Within DFT-r2SCAN, CuVF6 (I4/mmm) is found to have an average Bader volume of Cu of 8.9 Å^3, an average Bader volume of V of 6.5 Å^3 and an average Bader volume of F of 14.9 Å^3.
Within DFT-r2SCAN, Ca₅PdAu₄ (P4/mmm, tetragonal) is found to have an average Bader volume of Ca of 13.7 Å^3, an average Bader volume of Pd of 30.5 Å^3 and an average Bader volume of Au of 32.9 Å^3.